Simulation summary

4H-carborundum, defect pair of Ti on the Si site and a C self-interstitial, 4H, k site of the Si sublattice, charge state -1 with S = 1/2, near-Cs symmetry / DD-PBE0 on HSE06 geometries / total spin population on the C atoms 0.67 electrons / total spin population on the Si atoms 0.19 electrons / total spin population on the Ti atoms 0.14 electrons